Calculated properties

diamond cubic Si [Fd-3m], Sn on Si's site next to a vacancy of Si, net spin 1 μB at charge -1 and 0 μB at charge -2 | DD-r²SCAN (remark: it has rearranged away from the named sites; such values missed their lab check) | ΔE_rel at q = -1, initial geometry q = -2: 0.05 eV | SHR in charge state -1, from the geometry of charge state -2: 2.0 | effective phonon energy ħΩ in charge state -1, along the -1/-2 configuration coordinate: 25 meV | ΔE_rel at q = -2, initial geometry q = -1: 0.05 eV | SHR in charge state -2, from the geometry of charge state -1: 2.0 | effective phonon energy ħΩ in charge state -2, along the -1/-2 configuration coordinate: 26 meV
monoclinic HfO2 [P21/c], mercury-on-hafnium substitution, net spin 1 μB at charge -3 and 0 μB at charge -4, in a metastable form at charge -4 | HISS (remark: one charge is never the lowest (negative U); such values missed their lab check) | ΔE_rel at q = -3, initial geometry q = -4: 2.14 eV | ΔE_rel at q = -4, initial geometry q = -3: 1.63 eV
monoclinic ZrO2 [P21/c], tellurium-on-oxygen substitution, on the O site with 3 Zr neighbours at a mean 2.09 Å, net spin 0 μB at charge +8 and 1 μB at charge +7 | DD-r²SCAN (remark: it has rearranged away from the named sites; one charge is never the lowest (negative U); an unsure charge correction; such values missed their lab check) | ΔE_rel at q = +8, initial geometry q = +7: 2.26 eV | ΔE_rel at q = +7, initial geometry q = +8: 2.36 eV
C [Fd-3m], substitutional fluorine atom, net spin 1 μB at charge +2 and 0 μB at charge +1 | DD-r²SCAN (remark: may be a broken-symmetry spin state; such values missed their lab check) | ΔE_rel at q = +2, initial geometry q = +1: 0.18 eV | SHR in charge state +2, from the geometry of charge state +1: 3.3 | effective phonon energy ħΩ in charge state +2, along the +2/+1 configuration coordinate: 53 meV | ΔE_rel at q = +1, initial geometry q = +2: 0.21 eV | SHR in charge state +1, from the geometry of charge state +2: 2.8 | effective phonon energy ħΩ in charge state +1, along the +2/+1 configuration coordinate: 76 meV
wurtzite GaN [P63mc], Ge on Ga's site next to interstitial H, net spin 0 μB at charge +2 and 1 μB at charge +1, in a metastable form at charge +2 | hybrid DFT (HSE06) (remark: one charge is never the lowest (negative U); the pair isn't bound at some charges; such values missed their lab check) | ΔE_rel at q = +2, initial geometry q = +1: 1.33 eV | SHR in charge state +2, from the geometry of charge state +1: 45 | effective phonon energy ħΩ in charge state +2, along the +2/+1 configuration coordinate: 27 meV | effective phonon energy ħΩ in charge state +1, along the +2/+1 configuration coordinate: 29 meV | emission linewidth at 0 K for hole capture by the +1 charge state: 0.40 eV
α-quartz SiO2 [P3221], copper-on-silicon substitution, net spin 4 μB at charge +1 and 3 μB at charge 0 | DD-r²SCAN (remark: the same atoms are lower as another defect; such values missed their lab check) | ΔE_rel at q = +1, initial geometry q = 0: 1.58 eV | SHR in charge state +1, from the geometry of charge state 0: 52 | effective phonon energy ħΩ in charge state +1, along the +1/0 configuration coordinate: 25 meV | ΔE_rel at q = 0, initial geometry q = +1: 1.15 eV | SHR in charge state 0, from the geometry of charge state +1: 30 | effective phonon energy ħΩ in charge state 0, along the +1/0 configuration coordinate: 30 meV
A-type La2O3, zirconium-on-lanthanum substitution, net spin 0 μB at charge +1 and 1 μB at charge 0, in a metastable form at charge +1 | HISS (remark: such values missed their lab check) | ΔE_rel at q = +1, initial geometry q = 0: 1.22 eV | SHR in charge state +1, from the geometry of charge state 0: 34 | effective phonon energy ħΩ in charge state +1, along the +1/0 configuration coordinate: 31 meV | effective phonon energy ħΩ in charge state 0, along the +1/0 configuration coordinate: 29 meV
β-Si3N4 [P63/m], iridium interstitial, net spin 1 μB at charge -2 and 0 μB at charge -3, in a metastable form at charge -3 | HISS (remark: one charge is never the lowest (negative U); such values missed their lab check) | ΔE_rel at q = -2, initial geometry q = -3: 0.72 eV | SHR in charge state -2, from the geometry of charge state -3: 9.9 | effective phonon energy ħΩ in charge state -2, along the -2/-3 configuration coordinate: 61 meV | ΔE_rel at q = -3, initial geometry q = -2: 0.82 eV | SHR in charge state -3, from the geometry of charge state -2: 10 | effective phonon energy ħΩ in charge state -3, along the -2/-3 configuration coordinate: 69 meV
cubic In2O3, complex formed by an oxygen vacancy defect and the hydrogen interstitial, net spin 1 μB at charge +2 and 0 μB at charge +1, in a metastable form at charge +1 | DFT (r2SCAN) (remark: one charge is never the lowest (negative U); the pair isn't bound at some charges; such values missed their lab check) | ΔE_rel at q = +2, initial geometry q = +1: 0.38 eV | SHR in charge state +2, from the geometry of charge state +1: 17 | effective phonon energy ħΩ in charge state +2, along the +2/+1 configuration coordinate: 11 meV | effective phonon energy ħΩ in charge state +1, along the +2/+1 configuration coordinate: 11 meV
beta-Ga2O3 [C2/m], Hg on Ga's site, on the Ga site with 6 O neighbours at a mean 2.00 Å, net spin 1 μB at charge 0 and 0 μB at charge -1 | hybrid DFT (HSE06) (remark: such values missed their lab check) | ΔE_rel at q = 0, initial geometry q = -1: 0.92 eV | SHR in charge state 0, from the geometry of charge state -1: 29 | effective phonon energy ħΩ in charge state 0, along the 0/-1 configuration coordinate: 25 meV | ΔE_rel at q = -1, initial geometry q = 0: 1.05 eV | SHR in charge state -1, from the geometry of charge state 0: 34 | effective phonon energy ħΩ in charge state -1, along the 0/-1 configuration coordinate: 24 meV
α-Al2O3 [R-3c], iridium interstitial, net spin 0 μB at charge +3 and 1 μB at charge +2, in a metastable form at charge +3 | hybrid DFT (HSE06) (remark: the same atoms are lower as another defect; such values missed their lab check) | ΔE_rel at q = +3, initial geometry q = +2: 1.94 eV | SHR in charge state +3, from the geometry of charge state +2: 26 | effective phonon energy ħΩ in charge state +3, along the +3/+2 configuration coordinate: 68 meV | ΔE_rel at q = +2, initial geometry q = +3: 1.94 eV | SHR in charge state +2, from the geometry of charge state +3: 29 | effective phonon energy ħΩ in charge state +2, along the +3/+2 configuration coordinate: 61 meV
ZnGaInO4 [P2/m], complex formed by a gallium-on-zinc antisite defect and an oxygen vacancy defect, with its cations ordered, on the O site with 3 In + 1 Zn neighbours at a mean 2.12 Å, net spin 0 μB at charge +3 and 1 μB at charge +2 | DFT (r2SCAN) (remark: one charge is never the lowest (negative U); the pair isn't bound at some charges; such values missed their lab check) | ΔE_rel at q = +3, initial geometry q = +2: 0.84 eV | SHR in charge state +3, from the geometry of charge state +2: 32 | effective phonon energy ħΩ in charge state +3, along the +3/+2 configuration coordinate: 20 meV | effective phonon energy ħΩ in charge state +2, along the +3/+2 configuration coordinate: 18 meV | emission linewidth at 0 K for hole capture by the +2 charge state: 0.42 eV
ZnO, zinc vacancy defect, net spin 1 μB at charge -1 and 0 μB at charge -2 | hybrid DFT (HSE06) (remark: such values missed their lab check) | ΔE_rel at q = -1, initial geometry q = -2: 0.54 eV | SHR in charge state -1, from the geometry of charge state -2: 16 | effective phonon energy ħΩ in charge state -1, along the -1/-2 configuration coordinate: 25 meV | ΔE_rel at q = -2, initial geometry q = -1: 0.86 eV | SHR in charge state -2, from the geometry of charge state -1: 23 | effective phonon energy ħΩ in charge state -2, along the -1/-2 configuration coordinate: 32 meV
Ge, manganese interstitial, net spin 5 μB at charge +2 and 4 μB at charge +1 | DD-r²SCAN (remark: such values missed their lab check) | ΔE_rel at q = +2, initial geometry q = +1: 0.07 eV | SHR in charge state +2, from the geometry of charge state +1: 5.1 | effective phonon energy ħΩ in charge state +2, along the +2/+1 configuration coordinate: 15 meV | ΔE_rel at q = +1, initial geometry q = +2: 0.07 eV | SHR in charge state +1, from the geometry of charge state +2: 4.7 | effective phonon energy ħΩ in charge state +1, along the +2/+1 configuration coordinate: 14 meV
4H-SiC, silicon-on-carbon antisite defect, on the quasi-cubic site of C, net spin 1 μB at charge +1 and 0 μB at charge 0 | hybrid DFT (HSE06) (remark: such values missed their lab check) | ΔE_rel at q = +1, initial geometry q = 0: 0.31 eV | SHR in charge state +1, from the geometry of charge state 0: 4.3 | effective phonon energy ħΩ in charge state +1, along the +1/0 configuration coordinate: 62 meV | ΔE_rel at q = 0, initial geometry q = +1: 0.37 eV | SHR in charge state 0, from the geometry of charge state +1: 4.8 | effective phonon energy ħΩ in charge state 0, along the +1/0 configuration coordinate: 71 meV
zinc blende Si0.5Ge0.5 [F-43m], boron interstitial, an ordered alloy, net spin 1 μB at charge 0 and 0 μB at charge -1, in a metastable form at charge -1 | hybrid DFT (HSE06) (remark: one charge is never the lowest (negative U); a lower electronic state was found; such values missed their lab check) | ΔE_rel at q = 0, initial geometry q = -1: 0.26 eV | SHR in charge state 0, from the geometry of charge state -1: 24 | effective phonon energy ħΩ in charge state 0, along the 0/-1 configuration coordinate: 11 meV | ΔE_rel at q = -1, initial geometry q = 0: 0.29 eV | SHR in charge state -1, from the geometry of charge state 0: 19 | effective phonon energy ħΩ in charge state -1, along the 0/-1 configuration coordinate: 15 meV